1. double perovskite Ba2YReO6: DFT-r2SCAN formation energy -2.92 eV per atom
2. Ca6GeO8 [Fm-3m]: DFT-r2SCAN formation energy -2.95 eV per atom
3. Zr6CuBi2 [P-62m]: r²SCAN+rVV10 formation energy -0.39 eV per atom
4. KSnAs [P6_3mc]: DFT-r2SCAN formation energy -0.50 eV per atom
5. Sc2MgN [Cmcm]: DFT-r2SCAN formation energy -1.06 eV per atom
6. Li3PdH2 [P-3m1]: DFT-r2SCAN formation energy -0.43 eV per atom
7. Sc7Pd2Te2 [Imm2]: revTPSS formation energy -0.80 eV per atom
8. Nb3P [I-4]: DFT-r2SCAN formation energy -0.70 eV per atom
9. La10Si8O3 [P6/mmm]: DFT-r2SCAN formation energy -1.49 eV per atom
10. ScO [Pmmn]: DFT-r2SCAN formation energy -3.14 eV per atom
11. stannite-type CuZn2GaS4: DFT-HSE06 formation energy -0.85 eV per atom
12. ordered CdSe0.2S0.8 [P2_1]: r²SCAN+rVV10 formation energy -0.77 eV per atom
13. Mo2Si [Fddd]: DFT-r2SCAN formation energy -0.33 eV per atom
14. Cu2ZnGeSe2S2 [Pmn2_1]: DFT-r2SCAN formation energy -0.50 eV per atom
15. Sn3As2Te2S4 [R-3m]: r²SCAN+rVV10 formation energy -0.25 eV per atom
16. Bi16O25 [I-42m]: DFT-r2SCAN formation energy -1.22 eV per atom
17. Ta2Se [P6_3/mmc]: r²SCAN+rVV10 formation energy -0.28 eV per atom
18. PdTe4 [Pmna]: r²SCAN+rVV10 formation energy -0.14 eV per atom
19. ScSbSe3 [P21/m]: r²SCAN+D4 formation energy -1.11 eV per atom
20. Ca3Sn2O7 [Cmc2_1]: r²SCAN+rVV10 formation energy -2.68 eV per atom
21. Sr3Nb4O12 [Im-3]: DFT-r2SCAN formation energy -3.12 eV per atom
22. Sc2CoCuSn2 [P-4m2]: DFT-r2SCAN formation energy -0.50 eV per atom
23. CaRhBi2 [P4/nmm]: DFT-PBEsol formation energy -0.51 eV per atom
24. Cu2ZnGeTeS3 [P1]: DFT-r2SCAN formation energy -0.44 eV per atom